Computed values

Compound & Functional & Remark & Result \\
\hline
MoO$_{2}$(001) [P4$_{2}$/mnm] on a Zr$_{3}$GeO$_{8}$(001) [I$\bar{4}$2m] substrate & r2SCAN+rVV10 & - & minimum distance across the interface d$_{min}$ 2.03 Å; interfacial dipole shift -0.97 eV \\
ZrRu(110) [Pm$\bar{3}$m]/LaAlO$_{3}$(110) [Pm$\bar{3}$m] interface & r2SCAN+rVV10 with HSE06 band edges & this method failed a lab check: a barrier's change between two metals on one substrate & electron barrier height 0.78 eV; hole barrier height 4.09 eV \\
Zr$_{2}$Pd contact to diamond(001) & r2SCAN with HSE06 band edges & this method failed its lab check & electron barrier height 3.68 eV; hole barrier height 1.62 eV \\
NbGa$_{3}$(112) [I4/mmm] on a Sr$_{2}$B$_{2}$O$_{5}$(001) [P2$_{1}$/c] substrate & r2SCAN+rVV10 & this method failed a lab check: work of separation & work per unit area to separate the interface into two free surfaces 0.89 J m⁻² \\